DFT results

an O vacancy near the interface of amorphous Al2O3 on β-Ga2O3(-201) (1.1 Å into the β-Ga2O3 from interface 1, at a site bonded to 3 Ga) was studied in r²SCAN (remark: one site in one model; shallow levels aren't counted), where its stable charge with the Fermi level at the VBM of β-Ga2O3 equals 2 e and its stable charge with the Fermi level at the CBM of β-Ga2O3 equals 0.00 e. N on O's site with added H near the interface of amorphous SiO2 on β-Ga2O3(-201) (3.1 Å into the β-Ga2O3 from interface 1) was studied in TASK (remark: one site in one model; shallow levels aren't counted; the passivant doesn't stay bonded at the defect), where its stable charge with the Fermi level at the VBM of β-Ga2O3 equals 2 e and its stable charge with the Fermi level at the CBM of β-Ga2O3 equals 0.00 e.